First-principles data

We ran DD-PBE0 on tetragonal Rb2CaBr4 (I4/mmm, no. 139) and found that its theoretical band gap Eg is 6.82 eV.
We ran MACE-MPA-0 (machine-learned potential) on tetragonal MgBeZn2O4 (I-42m, no. 121) and found that its formation energy per atom is -2.16 eV per atom.
When Pb4SnSe2Te3 (Imm2) (+1.5% biaxial strain in the (010) plane) is calculated with WC, the effective mass of electrons is 0.14 m0.
We ran PET-OMat-S (machine-learned potential) on Ti2PtNi (P21/m) and found that its GH is 40.39 GPa, its Young's modulus E in the Hill approximation is 112.0 GPa, its VRH Poisson's ratio is 0.387, its isotropic aggregate VP is 4.697 km s⁻¹, its polycrystalline transverse sound velocity is 2.016 km s⁻¹ and its Debye temperature derived from elastic moduli is 277.5 K.
When trigonal Fe7RhNi2 (P3m1, no. 156) is calculated with PET-OMat-S (machine-learned potential), the atomic volume is 11.0 Å3/atom.
We ran r²SCAN on hexagonal BaCu2Ge (P63/mmc, no. 194) and found that its density of electronic states g(E) within roughly 0.2 eV on either side of the Fermi level is 0.379 states/eV per atom.
We ran r²SCAN on orthorhombic AgAuIn4 (Ama2, no. 40) and found that its formation energy per atom is -0.08 eV per atom.
When trigonal AlInSi2S6 (P312, no. 149) is calculated with LMBJ, the reciprocal of the direction-averaged inverse hole effective mass is 2.593 m0.
We ran r²SCAN on tetragonal Al4GaAs5 (I-4, no. 82) and found that its theoretical band gap Eg is 1.80 eV.
When orthorhombic Sc4P3S (Cmmm, no. 65) (-1.6% biaxial strain in the (100) plane) is calculated with LDA, the atomic volume is 17.0 Å3/atom.
We ran HSE06 on rhombohedral SrFeSb2O6 (R3, no. 146) (remark: doubtful: the run may have ended in a false, metastable or unconverged electronic or spin state) and found that its formation energy per atom is -1.65 eV per atom.
When NaAgTlAlS4 (I-4) is calculated with r²SCAN, the formation energy per atom is -0.80 eV per atom.
When monoclinic C6H11F6N2P (P21/c, no. 14) is calculated with TASK (remark: doubtful), the effective mass of electrons is 4.79 m0.
When trigonal Zr4S5Se2Te (P3m1, no. 156) is calculated with SCAN (remark: doubtful: the average over energy may be far from the value at the Fermi level itself, and can even change the other way), the density of electronic states g(E) within roughly 0.4 eV on either side of the Fermi level is 0.405 states/eV per atom.
When rhombohedral Zr3O (R-3c, no. 167) (+2% biaxial strain in the (11-20) plane) is calculated with HSE06, the theoretical band gap Eg is 0.00 eV.
When trigonal HfSnVS6 (P312, no. 149) is calculated with r2SCAN+D3(BJ), the theoretical band gap Eg is 0.00 eV.